ωB97M-V/SMD//B3LYP-D4 predicts that the aqueous oxidation of the Si-P bond of SiH2(OH)-PH2 (a cluster model of phosphorus-doped silicon) by peracetic acid with HF (3 further explicit waters, etchant at 1 mol/L, its parts already together, multistep oxidation) (remark: this method missed its lab check; the change with temperature is unreliable; a lower path may exist) has an activation free energy at 80 °C (largest rise from the reactants or any earlier minimum) of 99.6 kJ/mol and a log₁₀(k_TST/s⁻¹) per bond (80 °C, [preassociated etchant] = 1 M) of -1.9.